Simulation summary

Within DFT (r2SCAN), ThRhAs in F-43m, cubic is found to have a median photon energy of the optical transitions of 3.298 eV. Within DFT (r2SCAN), Mg<sub>6</sub>Cd<sub>2</sub>Zn<sub>4</sub>Te<sub>3</sub>Se<sub>9</sub> in Pm, monoclinic is found to have a median photon energy of the optical transitions of 5.865 eV. Within DFT (PBEsol), Cd2Mg2Se3Te in P3m1 is found to have a median photon energy of the optical transitions of 4.951 eV. SrTa<sub>2</sub>O<sub>6</sub> (strontium metatantalate) in P4/mmm, tetragonal (-1% biaxial strain parallel to (001)) was studied in DFT (r2SCAN), where its median photon energy of the optical transitions equals 7.405 eV, its strain energy E<sub>s</sub> equals 4.279 meV atom⁻¹ and its direction-averaged in-plane stress σ<sub>ip</sub> (positive for tension) equals -4.762 GPa. Within HSE06+BSE, InWN<sub>3</sub> in Pmc2<sub>1</sub>, orthorhombic (+3% biaxial strain parallel to (001)) is found to have a median photon energy of the optical transitions of 4.357 eV. Ba<sub>3</sub>ZnAs<sub>2</sub>O in P4/mmm, tetragonal (P = 1 GPa) was studied in DFT (PBEsol), where its median photon energy of the optical transitions equals 3.399 eV. CuAsN<sub>2</sub> in Fdd2, orthorhombic (I-42d configuration) was studied in hybrid DFT (HSE06), where its median photon energy of the optical transitions equals 6.152 eV. Li<sub>3</sub>PO<sub>4</sub> (lithium orthophosphate) in P-43m, cubic was studied in DFT (PBEsol), where its median photon energy of the optical transitions equals 12.35 eV. Within DFT (r2SCAN), InGa4AlP6 in Pmm2 is found to have a median photon energy of the optical transitions of 4.836 eV. Within r²SCAN+rVV10, HfPtS<sub>3</sub>Te in P3m1, trigonal (+4.5% axial strain in the [0001] direction) is found to have a median photon energy of the optical transitions of 3.112 eV, a strain energy E<sub>s</sub> of 3.274 meV atom⁻¹ and a uniaxial stress (+ tensile, − compressive) of 1.004 GPa. Within DFT (PBEsol), Cs<sub>2</sub>CdAsH in P2<sub>1</sub>/m, monoclinic is found to have a median photon energy of the optical transitions of 3.345 eV. AuS<sub>2</sub>Cl in C222<sub>1</sub>, orthorhombic (+0.5% axial strain in the [100] direction) was studied in r²SCAN+D3(BJ), where its median photon energy of the optical transitions equals 2.470 eV, its strain energy E<sub>s</sub> equals 0.189 meV atom⁻¹ and its uniaxial stress (+ tensile, − compressive) equals 0.566 GPa. SrPbGeSe<sub>4</sub> in Ama2, orthorhombic (shear strain of +1.2% between the [100] and [010] directions) was studied in DFT (r2SCAN), where its median photon energy of the optical transitions equals 4.625 eV, its strain energy E<sub>s</sub> equals 0.143 meV atom⁻¹ and its shear stress equals 0.139 GPa. Y<sub>2</sub>Ga<sub>4</sub>ScAlN<sub>8</sub> in Amm2, orthorhombic (-3% axial strain in the [001] direction) was studied in DFT (PBEsol), where its median photon energy of the optical transitions equals 5.791 eV, its strain energy E<sub>s</sub> equals 1.575 meV atom⁻¹ and its uniaxial stress (+ tensile, − compressive) equals -1.077 GPa. HfV2WO10 in P4 (at 10 GPa) was studied in DFT (PBEsol), where its median photon energy of the optical transitions equals 5.270 eV. Kr (krypton) in Fm-3m, cubic (P = 2 GPa) was studied in BEEF-vdW, where its median photon energy of the optical transitions equals 12.77 eV. Within DFT (PBEsol), CdZn3O4 in R-3m (-1% biaxial strain in the (0001) plane) is found to have a median photon energy of the optical transitions of 6.467 eV, a strain energy E<sub>s</sub> of 1.993 meV atom⁻¹ and a direction-averaged in-plane stress σ<sub>ip</sub> (positive for tension) of -2.845 GPa. SrN6 in P21/m (+1.5% uniaxial strain along [100]) was studied in LAK, where its median photon energy of the optical transitions equals 6.298 eV. SnGeO2 in Pc (+1% biaxial strain in the (010) plane) was studied in rev-vdW-DF2, where its median photon energy of the optical transitions equals 4.655 eV, its strain energy E<sub>s</sub> equals 0.320 meV atom⁻¹ and its direction-averaged in-plane stress σ<sub>ip</sub> (positive for tension) equals 0.468 GPa. MgZnSSe in P63mc was studied in DFT (PBEsol), where its median photon energy of the optical transitions equals 5.939 eV. Mg<sub>2</sub>ZrTiO<sub>6</sub> in R3, rhombohedral was studied in HSE06+BSE, where its median photon energy of the optical transitions equals 7.872 eV. Rb2InBiCl6 in Fm-3m was studied in MGGAC, where its median photon energy of the optical transitions equals 5.217 eV. Within HSE06+BSE, SrO (strontium monoxide) in P6<sub>3</sub>/mmc, hexagonal (+2% biaxial strain parallel to (11-20)) is found to have a median photon energy of the optical transitions of 7.622 eV. LiAlSe2 in Fdd2, orthorhombic was studied in DFT (r2SCAN), where its median photon energy of the optical transitions equals 6.743 eV. Within DFT (PBEsol), W3MoO12 in I4mm is found to have a median photon energy of the optical transitions of 4.300 eV. BiAlCl<sub>6</sub> in R-3, rhombohedral was studied in DFT (PBEsol), where its median photon energy of the optical transitions equals 5.833 eV. Within DFT (PBEsol), K<sub>2</sub>Li<sub>4</sub>SbAs in Pmm2, orthorhombic (biaxially strained by +2.25% in the (001) plane, cell otherwise fixed) is found to have a median photon energy of the optical transitions of 3.290 eV, a strain energy E<sub>s</sub> of 3.962 meV atom⁻¹ and a direction-averaged in-plane stress σ<sub>ip</sub> (positive for tension) of 1.167 GPa. Within DFT (PBEsol), ilmenite-type ZnGeO3 in R-3 (-2.25% biaxial strain in the (11-20) plane, other dimensions held) is found to have a median photon energy of the optical transitions of 9.909 eV, a strain energy E<sub>s</sub> of 14.65 meV atom⁻¹ and a direction-averaged in-plane stress σ<sub>ip</sub> (positive for tension) of -10.54 GPa. Within DFT (r2SCAN), Cu<sub>2</sub>SO<sub>3</sub> in P2<sub>1</sub>/c, monoclinic (biaxially strained by +1.6% in the (010) plane, cell otherwise fixed) is found to have a median photon energy of the optical transitions of 6.267 eV, a strain energy E<sub>s</sub> of 2.408 meV atom⁻¹ and a direction-averaged in-plane stress σ<sub>ip</sub> (positive for tension) of 2.580 GPa. Rb<sub>3</sub>CoH<sub>6</sub> in Fm-3m, cubic (-1.2% biaxial strain parallel to (111)) was studied in TASK, where its median photon energy of the optical transitions equals 9.340 eV. Pb<sub>3</sub>Te<sub>2</sub>Br<sub>2</sub> in C2/m, monoclinic was studied in rVV10, where its median photon energy of the optical transitions equals 2.810 eV. Within N12, Ga<sub>2</sub>Al<sub>3</sub>P<sub>5</sub> in Cm, monoclinic (-0.75% axial strain in the [100] direction) is found to have a median photon energy of the optical transitions of 4.785 eV.